Formula  Symmetry  Case  Theory  Remark  Result
Ti-doped SnO2 (P42/mnm, 2.08% of Sn sites substituted, 5.7×10²⁰ cm⁻³)  -  periodic array of neutral dopants, at the undoped r2SCAN lattice, no spin-orbit coupling  LAK on r2SCAN geometries  not checked against measurements  mean energy of the second-lowest Ti d level in the conduction band (above the valence band edge) 3.65 eV; bottom of the second-lowest Ti d level in the conduction band (above the valence band edge) 3.57 eV; top of the second-lowest Ti d level in the conduction band (above the valence band edge) 3.75 eV; filling of the second-lowest Ti d level in the conduction band 0.0 %; share on Ti of the second-lowest Ti d level in the conduction band 73 %
4H-carborundum  P6_3mc, #186  nitrogen–nitrogen defect pair (N_i–N_i), 4H polytype, charge 0, C1 symmetry, local vibrational mode: the highest of 5 found about its light atoms, shared by the defect's N and N  HSE06 at r2SCAN's lattice  -  harmonic frequency 1362 cm-1
TiAlN2  I4_1/amd, #141  diffusion of nitrogen-site platinum via nitrogen vacancies, an ordered alloy  optB86b-vdW on r2SCAN geometries  the same calculation in r2SCAN missed its lab check; diffusion in real samples may be far faster  equilibrium-vacancy diffusion activation energy with the chemical potential set by N2 6.52 eV
neutral C atom interacting with a neutral Cl atom in vacuum  -  lowest electronic state found, spin-unrestricted  scalar-relativistic r2SCAN  -  ⟨S²⟩(R = 0.8 Å) 0.75; ⟨S²⟩(R = 0.9 Å) 0.75; ⟨S²⟩(R = 1 Å) 0.75; ⟨S²⟩(R = 1.1 Å) 0.76; ⟨S²⟩(R = 1.2 Å) 0.76; ⟨S²⟩(R = 1.3 Å) 0.76
SiH2(NHtBu)2 adsorbed on bare W(110)  -  coverage 0.67 per nm², intact  vdW-DF2  the same calculation in r2SCAN+rVV10 missed its lab check  E_ad (negative values indicate attraction to the surface) -2.04 eV
hafnium zirconate  Pc, #7  vacancy–vacancy defect pair (V_O–V_Zr), polar orthorhombic phase, Hf and Zr in alternate (001) planes, charge -1, spin 1/2, on the O site with 1 Hf and 2 Zr at a mean 2.11 Å, about C1 symmetry, nucleus: Hf with 7 O at 2.09 to 2.23 Å, 2.09 Å from the atom with the most spin  r2SCAN on HSE06 geometries  this charge is never the stable one; the isotropic part lacks core polarization  isotropic component of the ¹⁷⁷Hf hyperfine tensor -17.3 MHz; axial part (A∥ − A_iso)/2 of the ¹⁷⁷Hf hyperfine tensor -0.81 MHz
bare Mo(110)  -  Mo(CO)6 adsorbed on a full inhibitor layer of bis(dimethylamino)dimethylsilane (bound by SiMe2(NMe2)2 → SiC6H17N2* + ½ H2; 2.0 per nm²), 1.54 nm² cell, gas at 10 Pa  transition-state theory on optB88-vdW//r2SCAN+rVV10  not checked against measurements; with estimated vibrations  log10 of the equilibrium fractional coverage of the molecular (non-dissociated) precursor state at 250 °C, ignoring its reactions -7.0
gas-phase silylation reaction Pt(CH3)2(CO)2 + SiH4 → Pt(SiH3)(CH3)(CO)2 + CH4  -  -  ωB97M-V//ωB97X-D3(BJ)  not checked against measurements  enthalpy of the singlet transition state for step 1 of 2 relative to the separated reactants at 298 K 91.4 kJ/mol
neutral Sc atom interacting with a neutral Mn atom in vacuum  -  lowest electronic state found, spin-unrestricted  scalar-relativistic r2SCAN  -  excess of α over β electrons at an interatomic distance of 1.1 Å 0.00; excess of α over β electrons at an interatomic distance of 1.2 Å 0.00; excess of α over β electrons at an interatomic distance of 1.3 Å 2; excess of α over β electrons at an interatomic distance of 1.4 Å 2; excess of α over β electrons at an interatomic distance of 1.5 Å 2; excess of α over β electrons at an interatomic distance of 1.6 Å 2
initially clean wurtzite ZnO(10-10) surface after adsorption of 3.0 HCl molecules per nm²  -  1.34 nm² cell  r2SCAN+rVV10  -  valence band edge of the slab, referenced to the vacuum level -6.66 eV; lowest empty electronic level of the slab, measured from vacuum -5.33 eV
clean (111) facet of Rh  -  H2 adsorbed, 0.99 nm² cell  transition-state theory on r2SCAN+rVV10  r2SCAN+rVV10's magnetism here may be an artefact; the adsorbed molecule has a nearly broken bond  k_B T² d ln k_des/dT for molecular desorption at 250 °C 0.60 eV; log10(A_des / s⁻¹) for molecular desorption at 250 °C 14.1; log10 k_des (k_des in s⁻¹) for desorption of the intact molecule at 150 °C 7.0; log10 k_des (k_des in s⁻¹) for desorption of the intact molecule at 250 °C 8.4; log10 k_des (k_des in s⁻¹) for desorption of the intact molecule at 350 °C 9.3; log10 k_des (k_des in s⁻¹) for desorption of the intact molecule at 450 °C 9.9
β-Si3N4(0001) with 6.0 OH and 6.0 NH per nm²  -  dichlorobis(cyclopentadienyl)hafnium adsorbed, 1.50 nm² cell  r2SCAN+rVV10  the slab has a lower form  nearest-neighbour distance from the molecule's Cl to surface H 2.28 Å; net QTAIM (Bader) charge of the adsorbed species 0.06 e
an O vacancy with added F near the interface of amorphous SiO2 on amorphous InGaZnO4  -  3.1 Å into the amorphous InGaZnO4 from interface 2  HISS  one site in one model; not checked against measurements  binding energy with respect to atomic F (positive = exothermic binding), q = +1 → +1 5.74 eV; energy gain on capture of a free F atom (positive if bound), Fermi level at the a-InGaZnO4 conduction band minimum 5.01 eV
the reaction Ir(CH2CHCH2)(CO)3* + O* → Ir(CH2CHCH)(CO)3* + OH* on Ir(111)  -  -  harmonic transition-state theory on rev-vdW-DF2  this method missed its lab check on barriers; a bond is so stretched that an adsorbate may be little more than its pieces; a ligand is bound by another atom than usual  log10 k_fwd (s⁻¹ per site, unit coverages) at 200 °C -0.4; log10 k_fwd (s⁻¹ per site, unit coverages) at 300 °C 1.8; log10 k_fwd (s⁻¹ per site, unit coverages) at 400 °C 3.4
gaseous Rh(CO)3(NO)  -  name: tricarbonyl(nitrosyl)rhodium  B2GP-PLYP-D3(BJ)//ωB97X-D3(BJ)  not checked against measurements  adiabatic IP 8.67 eV; vertical electron affinity 0.15 eV
a-AlOF  -  reaction Al* + 3 F* + HI(g) → Al vacancy + AlF2I(g) + HF(g) at a top Al atom (originally bonded to 4 F and 2 O), in a rebuilt form of the surface, 1.39 nm² cell  RPBE//r2SCAN+rVV10  r2SCAN+rVV10 missed its lab check on which materials etch; one site of one small amorphous model  net reaction energy per atom removed 3.32 eV
gaseous InFCl  -  name: chlorofluoroindium  binary-encounter-Bethe (BEB) theory on Hartree-Fock orbitals with an ωB97M-V threshold  not checked against measurements  total electron ionization cross section at 10 eV 0.0376 Å²; total electron ionization cross section at 12 eV 0.210 Å²; total electron ionization cross section at 15 eV 0.951 Å²; total electron ionization cross section at 20 eV 2.60 Å²; total electron ionization cross section at 30 eV 4.80 Å²; total electron ionization cross section at 50 eV 6.94 Å²
H:Si0.5Ge0.5(100)-2×1 with both atoms of every dimer singly H-terminated  -  band of the bend of GeH bonded to three Si (mixed with the bend of GeH bonded to Ge and two Si; 2 modes per cell) at the reacting site before the step Si-H* + MoO2Cl2 → Si-MoO2Cl* + HCl, 1.2 nm² cell  r2SCAN+rVV10  not checked against measurements; this method's intensities are noisy on Si and Ge, and weak ones by twofold or more; one random arrangement of the alloy  IR intensity per cell with the field normal to the surface 0.4 km/mol
O DB (two Al backbonds) + H near the a-Al2O3/ML-MoS2 interface  -  0.9 Å into the amorphous Al2O3 from interface 2  HSE06+D3(BJ)  one site in one model; a lower structure may be missing; not checked against measurements  binding energy (positive if bound) relative to interstitial H 6.5 Å into the amorphous Al2O3 (Fermi level at the VBM of monolayer MoS2) 0.60 eV; binding energy (positive if bound) relative to interstitial H 6.5 Å into the amorphous Al2O3 (Fermi level at mid-gap of monolayer MoS2) 0.60 eV; binding energy (positive if bound) relative to interstitial H 6.5 Å into the amorphous Al2O3 (Fermi level at the CBM of monolayer MoS2) 0.60 eV
the reaction Mo(NH)Cl3* → Mo(NH)Cl2* + Cl* on Mo/N-terminated β-Mo2N(001)  -  -  r2SCAN+rVV10//rev-vdW-DF2  the same calculation in rev-vdW-DF2 missed its lab check; the program warned about an electronic state  E_a from the adsorbed reactant 0.46 eV
carbon-doped oxide (SiCOH) with one CH3 per Si (amorphous Si22C22O33H66 model)  -  reaction Si-O + NH3 → Si-NH2 + H-O of one molecule with one Si-O bond, at one 1.65 Å bond picked for a low transition state and for a low product, with the attacked Si bonded to 3 O and 1 C, and the leaving O to 2 Si at an angle of 128° to the bond, at the transition state  r2SCAN+rVV10  the glass is a bond-switching model  net charge on the attacked Si by Bader partitioning 3.12 e; net atomic charge of the leaving O from Bader analysis -1.56 e; net atomic charge of the molecule's N from Bader analysis -1.49 e; atoms-in-molecules (AIM) net charge of the transferred hydrogen 0.56 e
gaseous CF3  -  name: trifluoromethyl radical  ωB97M-V without VV10//ωB97X-D3(BJ)  -  total dipole moment 0.27 D
HfO2  Pca21  interstitial O, charge -1, spin 1/2, about C1 symmetry, nucleus: Hf with 7 O at 2.05 to 2.21 Å, 2.07 Å from the atom with the most spin  DD-PBE0 on HSE06 geometries  this charge is never the stable one; the electron may be partly the host's own  Voronoi spin population of the atom -0.008 electrons
adsorbate-free α-Al2O3(0001)  -  ordered monolayer of the carboxylic acid C13H10O2 (R-COOH → RCOO* + H*, R = biphenyl-4-yl, H* on a surface anion), 2.56 molecules per nm², 1 per cell  optB88-vdW on rev-vdW-DF2 geometries  this kind of calculation missed its lab check; such changes were mostly too negative  WF shift vs. uncoated substrate (flat-band vacuum-level step) -1.44 eV